Calculated properties

Crystal	Symmetry	Theory	Remark	Result
rhombohedral Bi8Te3	R-3m, rhombohedral	r²SCAN+rVV10	-	bulk modulus 36 GPa
tetragonal Ca4Ru4B3C	I4mm, tetragonal	r²SCAN	doubtful	Poisson's ratio (Hill average) 0.231
monoclinic TaMoN	Cm, monoclinic	r²SCAN	-	shortest distance between two atoms 2.140 Å
tetragonal Pd5InGe	P4/mmm, tetragonal	GGA-PBEsol	-	density of states within about 0.4 eV of the Fermi level 0.415 states/eV per atom